Simulation summary

formula	space group	method	result
monoclinic Al$_{2}$Si$_{2}$O$_{7}$	C2/c	Boltzmann equation in r²SCAN+rVV10	wave-like tunneling fraction of the lattice thermal conductivity at 300 K from the Boltzmann transport equation with r2SCAN 2.65 %; κ$_{L}$,max/κ$_{L}$,min at 300 K (r2SCAN, BTE) 1.21; worst-direction phonon thermal conductivity k$_{ph}$ at 300 K (Boltzmann transport, r2SCAN) 19.00 W/mK; mean relative spectral width of the phonon modes at 300 K from Boltzmann transport theory at the r²SCAN level 0.75 %; r²SCAN+rVV10 κ$_{l}$,avg at T = 300 K 20.7 W/mK
hexagonal Ba$_{3}$MgIr$_{2}$O$_{9}$	P6$_{3}$/mmc	Meep, on r²SCAN	extinction ratio of the wire grid at 248 nm 5.1 dB; WGP transmission T (λ = 248 nm) 82 %